Rh [Fm-3m], cleavage through a sheet of interstitial C in the (111) plane, 4.0 C per nm² or 1 per 4 primitive cells of the plane, neutral cell, cut between atomic planes 2.19 Å apart
functional: r2SCAN+rVV10 on r2SCAN geometries
remark: not checked against measurements; r2SCAN probably overstates the clean faces' magnetism
change in relaxed cleavage energy per carbon atom (energy of segregation from the crystal to the cleaved surface, negative means embrittlement): -0.74 eV
relative change in relaxed work of separation with respect to the pure crystal: -9.0 %
relaxed work of separation W_sep (both surfaces combined): 4.84 J/m²